Calculated properties

At the DFT (r2SCAN) level, Y3Ga3Cr2O12 (Ia-3d, cubic) shows an energy release (−ΔE) for reaction with water ice of 0.03 eV per molecule and a first-step mass uptake from ice of 28.0 %.
According to DFT (r2SCAN), YAG (yttrium aluminum garnet) (Ia-3d, cubic) has an energy release (−ΔE) for reaction with water ice of 0.09 eV per molecule and a first-step mass uptake from ice of 21.2 %.
At the DFT (r2SCAN) level, Ca3Ga2Si3O12 (Ia-3d, cubic) shows an energy release (−ΔE) for reaction with water ice of 0.01 eV per molecule and a first-step mass uptake from ice of 20.2 %.
According to r2SCAN+U, Mg2Cr2VO2(PO4)3 (P1) (remark: the crystal is unstable) has an energy release (−ΔE) for reaction with water ice of 2.52 eV per molecule.
At the DFT (r2SCAN) level, Ca3Al2Si3O12 (Ia-3d, cubic) shows an energy release (−ΔE) for reaction with water ice of 0.00 eV per molecule and a first-step mass uptake from ice of 0.00 %.
According to DFT (r2SCAN), Cr2SiO5 (P-1, triclinic) (remark: the crystal is unstable) has an energy release (−ΔE) for reaction with water ice of 0.32 eV per molecule.
At the r2SCAN+U level, lanthanum chromium oxide (R-3c, rhombohedral) shows an energy release (−ΔE) for reaction with water ice of 0.09 eV per molecule.
At the r2SCAN+U level, La3Ga3Cr2O12 (Ia-3d, cubic) (remark: the crystal is unstable) shows an energy release (−ΔE) for reaction with water ice of 0.34 eV per molecule.
At the r2SCAN+U level, BeCr2O4 (Pnma) shows an energy release (−ΔE) for reaction with water ice of 0.10 eV per molecule.
According to r2SCAN+U, uvarovite (Ca3Cr2Si3O12) has an energy release (−ΔE) for reaction with water ice of 0.00 eV per molecule.